Simulation summary

B3LYP-D4/C-PCM gives the first transition state in the aqueous oxidation of the Si-Si bond of Si(SiH3)2F-SiH3 (a cluster model of silicon) by H2O2 with F⁻ (3 further explicit waters, etchant at 1 mol/L, its parts already together, multistep oxidation; at this point: Si-O forms and H transfer) a Si–Si_LG distance (LG: leaving group) of 2.355 Å, a magnitude of the imaginary wavenumber of 75 cm^-1, a d(Si–O) of the forming bond of 2.134 Å and an angle between the forming bond and the leaving-group bond of 85 °.

HSE predicts that Co on Ga's site in InGaZnO4 [P2/m] (Ga and Zn ordered in rows, charge -1, spin 3/2, about Cs symmetry, nucleus: O with 1 Co at 2.02 Å and 3 In at 2.16 to 2.19 Å, 2.02 Å from the atom with the most spin) has a p-orbital spin population in the atom's PAW sphere of 0.031 electrons.

DD-r²SCAN predicts that a defect pair of a hydrogen interstitial and a chlorine atom occupying a tellurium lattice site in ZnTe (zinc telluride) (in its lowest form at each charge) (remark: not checked against measurements) has a V_rel (q = 0) of -3.1 Å^3, a lower bound over defect orientations of the formation energy change per unit tensile biaxial strain in the (001) plane, defect charge 0 of -34 meV/%, a maximum dE_f/dε over defect orientations for biaxial tensile strain in the (001) plane, charge state 0 of 95 meV/%, a strain derivative of the defect formation energy for uniaxial stress along [110] (tensile strain positive), charge state 0, minimum over defect orientations of -17 meV/% and a strain sensitivity of the defect formation energy under [110] uniaxial tensile stress, signed maximum over orientations (q = 0) of 72 meV/%.

RPBE predicts that interstitial B at the coincidence interface of tetragonal MoSi2(110) with bcc Ta(110) (one solute atom per 1.06 nm², matched at 3:7 surface cells, rotated by 24.7°, Ta strained by 1.4% and -3.1%) (remark: the same calculation in r2SCAN missed its lab check; an idealized interface, with no sites tried inside the Ta; the conductor would break within itself first) has a Rice-Wang change in cleavage work per impurity atom (negative when embrittling), impurity left on the Ta side of the cleaved interface of -0.09 eV.

G0W0@ωB97X-D3(BJ)//ωB97X-D3(BJ) predicts that gaseous ClO3F (name: fluorotrioxochlorine) (remark: not checked against measurements) has a vertical ionization energy from occupied level 6 (counted from the HOMO, degenerate levels as one) of 20.2 eV, a vertical ionization energy from occupied level 7 (counted from the HOMO, degenerate levels as one) of 21.6 eV, a vertical ionization energy from occupied level 8 (counted from the HOMO, degenerate levels as one) of 24.3 eV, a vertical ionization energy from occupied level 9 (counted from the HOMO, degenerate levels as one) of 35.3 eV and a vertical ionization energy from occupied level 10 (counted from the HOMO, degenerate levels as one) of 38.4 eV.

r²SCAN ΔSCF on r²SCAN+rVV10 geometries gives a surface Ga atom (bonded to 3 As, and to O of the adsorbate; 0.5 Å below the adsorbate-free surface's top heavy atom) beside intact adsorbed hexafluoroacetylacetone (enol) on bare In0.5Ga0.5As(110) surface (coverage 0.69 per nm²) (remark: its lab check passed, but had no case like this; the alloy is an ordered stand-in; its calibration, in a metal, may not carry over) a binding energy Eb of the gallium 2p3/2 level with respect to the vacuum level of the surface without adsorbates (calibrated to one measured line) of 1121.58 eV.

r²SCAN predicts that a Zn atom (bonded to 4 O; 3.63 Å from the defect) at an O vacancy holding one H (charge +1; as H on metal; the missing O was bonded to 1 Ga and 2 Zn; nearest metals Zn at 1.7 Å, Zn at 1.8 Å, Ga at 2.9 Å, Zn at 3.0 Å and Zn at 3.5 Å) in a-GaZnO (Ga:Zn = 1:5) (remark: not checked against measurements; a learned potential made the glass; without the cell's charged background, about 0.2 eV higher per unit of positive charge; with the core hole its sign may differ) has an initial-state chemical shift of the Zn 1s binding energy from its mean in the defect-free film of 0.15 eV and an initial-state ΔBE(Zn 1s) vs. the same atom without the defect of 0.24 eV.

r²SCAN gives lanthanum-doped HfO2 in the polar Pca2_1 phase, La on 6.25% of cation sites with compensating V_O on 1.56% of O sites ((001) film at +1% biaxial strain, one quasi-random Hf30La2O63 cell, uniform polarization reversal with oxygen crossing the cation planes, through Pbcm) (remark: not checked against measurements) a ΔEsw (switching barrier) of 172.1 meV per formula unit, a relative energy of the reversed state (initial state = 0, dopants not redistributed) of 6.9 meV per formula unit and a ½ΔP on switching, c-axis component of 69.4 μC/cm².

RPBE//rev-vdW-DF2 predicts that SiH3N(CH3)2 adsorbed on the N(CH3)2-precovered Si-terminated NiSi2(111) surface (3.5 N(CH3)2/nm²) (1.15 nm² cell) (remark: the same calculation in rev-vdW-DF2 missed its lab check on clean surfaces; it binds differently on the clean surface) has a shift in adsorption energy vs. the clean surface (positive if weaker) of 0.33 eV.

HSE predicts that Cd on Ga's site next to In on Ga's site in wurtzite GaN [P63mc] (charge 0, spin 1/2, about Cs symmetry, nucleus: Ga with 4 N at 1.93 to 1.95 Å, 1.95 Å from the atom with the most spin, mean of 2 alike) has an e²qQ/h for ⁶⁹Ga of 14.1 MHz, an electric field gradient asymmetry parameter of 0.05, a local spin population from Voronoi analysis of -0.005 electrons, a local s-channel spin population (PAW-sphere projection) of -0.005 electrons, a p-orbital spin population in the atom's PAW sphere of -0.007 electrons and a d-projected spin magnetization within the atom's PAW sphere of 0.007 electrons.

r²SCAN molecular dynamics gives one impact of a neutral 15 eV Ar atom on amorphous SiO2 with 4.1 nm⁻² Si-CH3 (incident along the normal, on a line that passes 0.98 Å from H 1.2 Å above the top and 1.54 Å from H 1.4 Å above the top, slab at 0 K) (remark: not checked against measurements; a longer run might end differently; one trajectory, not a mean; a learned potential made the glass) a z_top − z_Ar for the Ar that stays, relaxed, with z_top the host's highest atom of 0.5 Å, a distance from the Ar that stays to the nearest H atom (after relaxing) of 3.26 Å, a number of slab bonds broken and not re-formed between the remaining atoms after relaxation of 0.00 and a post-relaxation number of new bonds between the remaining slab atoms of 0.00.

r²SCAN + T-matrix and Boltzmann transport gives a substitutional tungsten atom in C (carbon) [Fd-3m] (charge -1, 1 unpaired electron, no free-carrier scattering, 1e20 defects/cm³) (remark: this method missed its lab check on dopants that give free carriers; leaves out scattering by the defect's spin or reorientation; rough, as its electronic state depends on the k-points; the force constants are rough) a reduction in lattice thermal conductivity at 300 K of 84 % and an additional thermal resistivity at 300 K of 2.3 m K/kW.

r²SCAN+rVV10 on rescaled rev-vdW-DF2 geometries predicts that inward diffusion of Cl at the Cu(100) surface (1.7 Cl atoms/nm², from its most stable site on the surface to that 2.15 to 4.3 Å deep) (remark: not checked against measurements; a lower route may have been missed; the saddle leads to a state with a displaced host atom) has a ZPE-uncorrected overall barrier of 6.40 eV.

HSE06 on r²SCAN geometries predicts that an O atom (bonded to 1 In, 1 Ga and 2 Zn; 3.86 Å from the defect) at interstitial H (charge +1; as a hydroxyl; nearest metals Zn at 2.4 Å, In at 2.7 Å, In at 2.8 Å, Zn at 2.9 Å and Ga at 3.2 Å) in amorphous oxide with a metal composition of In:Ga:Zn = 1:4:1 (remark: such values missed their lab check; a learned potential made the glass) has a ¹⁷O quadrupolar coupling constant C_Q of 3.51 MHz.

RPBE ΔSCF on r²SCAN+rVV10 geometries gives a Mo atom (bonded to 6 C) of intact adsorbed Mo(CO)6 on pristine (001) facet of C54-type TiSi2 (coverage 0.64 per nm²) (remark: not checked against measurements; the thin slab distorts; the surface is metastable, as it has a lower form; at best metastable, as a reacted form is lower; less sure for a transition metal in a compound) a vacuum-referenced Mo 3d5/2 binding-energy shift from Mo bonded to 6 C in gas-phase molybdenum hexacarbonyl (using the adsorbate-free surface's work function) of -3.07 eV.

RPBE//rev-vdW-DF2 predicts that the fragmentation of surface-bound AlH(CH3)2 into AlH(CH3) and CH3 adsorbates on Al-terminated RuAl(100) after preadsorption of 13.0 × 10¹⁴ F atoms/cm² (1.07 nm² cell) (remark: the surface itself rearranges; the barrier may be too high, as the path starts above the reactants' lowest state; the saddle has no imaginary mode on a rigid slab; the layer rearranges into a higher form than its reference, and a lower one may exist; the saddle is mainly another motion than the bond's breaking) has an ETS − EIS, with the adsorbed reactant as initial state of 1.64 eV.

optB86b-vdW predicts that a bilayer of HfSSe (S-Hf-Se from the bottom) on HfSe2 in AbC AcB stacking (sites lettered from the bottom, anions in capitals, strained to a common lattice) (remark: not checked against measurements) has an electrostatic potential difference (vacuum above minus vacuum below) of 33.7 mV, an ω_shear (rigid layers) of 11.8 cm^-1 and an interlayer breathing mode frequency in the rigid-layer approximation of 27.3 cm^-1.

HSE06-D3(BJ)//r²SCAN+rVV10 gives the etch step (*Ge)3GeCl + H2O(g) → (*Ge)2GeCl(OH) + *GeH (H2O breaking the Ge-Ge back bond) on Ge(111) with one H bonded to every outermost Ge atom (1.25 nm² cell) (remark: r2SCAN+rVV10 missed its lab check on barriers) a ΔE‡ relative to the adsorbed state of 2.36 eV, a ΔETS (relative to the separated reactants) of 2.14 eV and a reverse activation energy of 1.20 eV.

PBEsol on r²SCAN geometries predicts that Sc migration by the vacancy mechanism in ZrC [Fm-3m] (on Zr's site, paired with a vacancy of Zr) (remark: not checked against measurements) has an Eb(solute–vacancy), with Eb > 0 for attraction of 1.33 eV.

LAK on r²SCAN geometries predicts that an O atom (bonded to 1 In and 3 Zn; 2.44 Å from the defect) at an O vacancy with one H 2.2 Å away (charge -1; as H on metal; the missing O was bonded to 4 Zn; the metals nearest to the vacant site are Zn at 1.6 Å, Zn at 1.6 Å, Zn at 1.9 Å, Zn at 2.3 Å and Zn at 3.4 Å) in a-InZnO (In:Zn = 1:5) (remark: such values missed their lab check; a learned potential made the glass; it may ionize in a larger cell; metals trap two of the electrons, and in HSE06 such forms are almost never as stable as charge +1) has a ¹⁷O quadrupolar coupling constant C_Q of 2.65 MHz.

DD-r²SCAN predicts that a nitrogen atom occupying an oxygen lattice site in monoclinic zirconium oxide [P2_1/c] (on the O site with 3 Zr neighbours at a mean 2.09 Å, net spin 1 μB at charge 0 and 0 μB at charge -1, in a metastable form at charge -1) (remark: one charge is never the lowest (negative U); such values missed their lab check) has an emission FWHM at 0 K for electron capture in charge state 0 of 0.57 eV.

ωB97M-V//ωB97X-D3(BJ) predicts that the gas-phase dissociative ionization e⁻ + ScH(iPr)2 → ScH(iPr) + iPr⁺ + 2 e⁻ (remark: not checked against measurements; unsure, as CCSD(T) disagrees) has a thermodynamic threshold energy at 0 K of 9.90 eV.

r²SCAN predicts that an iron atom occupying a magnesium lattice site in MgO (magnesium monoxide) (net spin 5 μB at charge +1 and 4 μB at charge 0) (remark: such values missed their lab check) has a relaxation energy in charge state +1, from the equilibrium geometry of charge state 0 of 1.12 eV, a Huang-Rhys parameter for charge state +1, from the relaxed geometry of charge state 0 of 14, an effective phonon energy at charge +1, +1/0 configuration coordinate of 73 meV, a relaxation energy in charge state 0, from the equilibrium geometry of charge state +1 of 1.15 eV, a Huang-Rhys parameter for charge state 0, from the relaxed geometry of charge state +1 of 15 and an effective phonon energy at charge 0, +1/0 configuration coordinate of 73 meV.

r²SCAN gives Sr on Hf's site next to Ta on Hf's site in monoclinic HfO2 [P21/c] (charge -1) (remark: such values missed their lab check) an O 1s initial-state CLS (binding-energy scale, perfect-crystal reference) of one atom at a distance of 5.7 Å from the defect centre of -0.39 eV.

RPBE predicts that migration of the complex of substitutional Ru and a vacancy on Al sites along the Σ3 (112) symmetric tilt grain boundary about [1-10] in CsCl-structured IrAl (remark: not checked against measurements; the defect's lowest form includes an antisite, and might come apart; not relaxed in its magnetic state) has a segregation energy referenced to the identical defect in bulk IrAl (negative values favor segregation) of -0.50 eV.

r²SCAN gives an O atom (bonded to 2 Ga and 2 Zn; to 2 Ga and 1 Zn without the defect; 2.80 Å from the defect) at an O vacancy with one H 3.6 Å away (charge -1; as H on metal; the missing O was bonded to 1 Ga and 3 Zn; the metals nearest to the vacant site are Zn at 1.2 Å, Ga at 1.6 Å, Zn at 2.4 Å, Ga at 3.0 Å and Ga at 3.5 Å) in amorphous oxide with a metal composition of In:Ga:Zn = 1:3:2 (remark: such values missed their lab check; a learned potential made the glass; metals trap two of the electrons, and in HSE06 such forms are almost never as stable as charge +1) a ¹⁷O quadrupolar coupling constant C_Q of -2.94 MHz and a quadrupolar asymmetry parameter ηQ of 0.29.

DD-RSH-CAM predicts that a scandium atom occupying a cadmium lattice site in ordered Mg0.75Cd0.25Te [P-43m] (an ordered alloy) has a shortest Sc–Te separation, defect charge 0 of 2.90 Å and an off-centre displacement of the Sc atom at charge 0 of 0.01 Å.

PBEsol on HSE06 geometries gives a magnesium atom occupying a boron lattice site in c-boron nitride (charge 0, spin 1/2, about C3v symmetry, nucleus: B with 4 N at 1.53 to 1.57 Å, 1.53 Å from the atom with the most spin, mean of 3 alike) an isotropic ¹¹B hyperfine coupling constant of -8.12 MHz, an axial part b of the boron-11 hyperfine tensor (where A∥ = a + 2b) of 0.87 MHz, an e²qQ/h for ¹¹B of 0.29 MHz and a local spin population from Voronoi analysis of 0.002 electrons.

rev-vdW-DF2//r²SCAN+rVV10 predicts that the reaction 1/2 F2(g) → F(surface) on Au(100) slab, initially bare, with F surface coverage of 0.7 atoms per square nanometre (1.34 nm² cell) (remark: r2SCAN+rVV10 missed its lab check) has a mean energy of reaction for building up this coverage from zero of -1.98 eV.

r²SCAN+rVV10 predicts that a single C atom adsorbed on monolayer 1T-HfS2 (remark: not checked against measurements; one such structure, met by chance) has an adsorption energy from the free atom, once it has entered or rearranged the surface of -3.971 eV.

rev-vdW-DF2 predicts that CHCHCCH(O)CH2CH2CC/Ir(100) has a q_Bader(ads) of -1.19 e, a work function change upon adsorption at one adsorbate per 1.19 nm² of -1.14 eV and a largest harmonic frequency of the adsorbed species of 3003 cm^-1.

RPBE ΔSCF on r²SCAN+rVV10 geometries gives a C atom (in C5MoO5; bonded to O and Mo; one of 2 alike) of the adsorbed product of the step Mo(CO)6 → Mo(CO)5* + CO* on bare Ta(110) (coverage 0.81 per nm²) (remark: its lab check passed, but had no case like this; the product may have lower forms) a C 1s binding energy (referenced to the Fermi level, calibrated to one measured line) of 285.60 eV.